{"compound": "aluminum (Al)", "space_group": "I4/mmm, no. 139", "system": "iridium substitutional (Ir_Al), 1.56% Ir", "method": "HSE06", "electronic density of states near the Fermi level (within about 0.4 eV) [states/eV per atom]": 0.326}